First-principles data

r2SCAN+rVV10 gives interstitial O at the coincidence interface of C54 TiSi2(001) with two sheets of graphene (one solute atom per 0.59 nm², matched at 1:4 surface cells, rotated by 0.1°, graphene strained by -2.8% and -3.4%, with a the shortest axis and c the longest) (remark: not checked against measurements; an idealized interface, with no sites tried inside the graphene) a free-surface segregation energy from an interstitial site in bulk TiSi2 (negative if bound) (solute on the graphene fracture surface) of 2.20 eV.